Computed values

crystal & system & method & remark & O K-edge absorption onset shift relative to the same atom without the defect [eV] & O K-edge absorption centroid shift relative to the same atom without the defect [eV] \\
\hline
amorphous oxide with a metal composition of In:Ga:Zn = 1:1:2 & O atom (neighbours Ga at 1.95 Å (which has 4 O), Zn at 2.05 Å (4 O), Ga at 2.14 Å (3 O), Ga at 2.19 Å (5 O); 2.92 Å from the defect) at an O vacancy (charge 0; the missing O was bonded to 2 Ga and 1 Zn; nearest metals Ga at 1.5 Å, Ga at 1.8 Å, Ga at 3.2 Å, Zn at 3.3 Å and Zn at 3.4 Å) & r²SCAN with a full core hole & such values missed their lab check; a learned potential made the glass; includes a lasting rearrangement of the glass & -0.11 & -0.26 \\
amorphous oxide with a metal composition of In:Ga:Zn = 2:1:3 & O atom (neighbours Zn at 2.02 Å (which has 4 O), Zn at 2.04 Å (4 O), In at 2.12 Å (5 O), Zn at 2.21 Å (5 O); 2.69 Å from the defect) at an O vacancy (charge +2; the missing O was bonded to 2 In and 1 Zn; nearest metals Zn at 2.1 Å, In at 2.2 Å, In at 2.3 Å, In at 3.3 Å and Zn at 3.5 Å) & r²SCAN with half a core hole & such values missed their lab check; a learned potential made the glass & -0.67 & 0.46 \\
non-crystalline In-Ga oxide of metal composition In:Ga = 1:5 & O atom (neighbours Ga at 1.84 Å (which has 4 O), Ga at 1.84 Å (4 O), Ga at 1.96 Å (5 O); 2.37 Å from the defect) at an O vacancy (charge +2; the missing O was bonded to 3 Ga; nearest metals Ga at 2.1 Å, Ga at 2.3 Å, Ga at 2.7 Å, Ga at 2.7 Å and Ga at 3.8 Å) & LAK with a full core hole on r²SCAN geometries & such values missed their lab check; a learned potential made the glass & 0.33 & 0.18 \\
amorphous Ga-Zn oxide (Ga:Zn = 2:1) & O atom (neighbours Ga at 1.84 Å (which has 4 O), Ga at 1.84 Å (4 O), Zn at 2.05 Å (4 O); 2.13 Å from the defect) at an O vacancy (charge +2; the missing O was bonded to 1 Ga and 2 Zn; nearest metals Ga at 1.9 Å, Zn at 2.9 Å, Ga at 2.9 Å, Zn at 3.0 Å and Zn at 3.1 Å) & r²SCAN with a full core hole & such values missed their lab check; a learned potential made the glass & -0.51 & -0.06 \\